First-principles data

[DFT (PBEsol)] F-doped Σ17(530)[001] symmetric tilt grain boundary in bcc W, 1.14 solute atoms/nm² (remark: the same calculation in r2SCAN missed its lab check): most negative segregation energy among the sites, from the most stable site in bulk W (negative = attractive) = -2.83 eV